{"formula": "AlIn₄As₄Sb", "sg": "#8", "xc": "DFT-r2SCAN", "mean atomic volume [Å^3/atom]": 28.6}
{"formula": "Zn₅VHf₆", "sg": "#65", "xc": "DFT-r2SCAN", "remark": "doubtful", "mean atomic volume [Å^3/atom]": 17.9}
{"formula": "BiIn₄Sb₃", "sg": "#215", "xc": "MACE-MPA-0 (machine-learned potential)", "mean atomic volume [Å^3/atom]": 36.9}
{"formula": "TiVN", "sg": "P4/nmm", "xc": "DFT-r2SCAN", "mean atomic volume [Å^3/atom]": 11.0}
{"formula": "Ni₆Pd", "sg": "#166", "xc": "DFT-r2SCAN", "mean atomic volume [Å^3/atom]": 11.3}
{"formula": "CsTiTe2", "sg": "C2/c", "xc": "PET-OMat-S+D3(BJ) (machine-learned potential)", "mean atomic volume [Å^3/atom]": 39.6}
{"formula": "Cu₄Ag₂Pt", "sg": "#160", "xc": "EAM (force field)", "mean atomic volume [Å^3/atom]": 13.9}
{"formula": "Mg2ZnN2", "sg": "I4/mmm", "xc": "r2SCAN+D3(BJ)-ATM", "mean atomic volume [Å^3/atom]": 11.7}
{"formula": "Pd₂NbZr₃", "sg": "#123", "xc": "r2SCAN+D3(BJ)", "mean atomic volume [Å^3/atom]": 18.8}
{"formula": "Zr₂Hf₂C₂SO", "sg": "#10", "xc": "DFT-r2SCAN", "mean atomic volume [Å^3/atom]": 13.8}
{"formula": "CuMgCa₃Se₅", "sg": "#44", "xc": "PET-MAD-S 1.6 (machine-learned potential)", "mean atomic volume [Å^3/atom]": 23.4}
{"formula": "MoNi2Si3", "sg": "Pmc21", "xc": "PET-OMat-S (machine-learned potential)", "mean atomic volume [Å^3/atom]": 13.0}
{"formula": "CaFeC", "sg": "P4/nmm", "xc": "DFT-r2SCAN", "mean atomic volume [Å^3/atom]": 16.0}
{"formula": "Al₃NiPt", "sg": "#156", "xc": "DFT-PBEsol", "mean atomic volume [Å^3/atom]": 14.7}
{"formula": "Zn₈AuCuHf₂", "sg": "#71", "xc": "PET-OMAD-S (machine-learned potential)", "mean atomic volume [Å^3/atom]": 15.0}
{"formula": "PbCaTe₂", "sg": "#123", "xc": "DFT-HSE06", "mean atomic volume [Å^3/atom]": 33.7}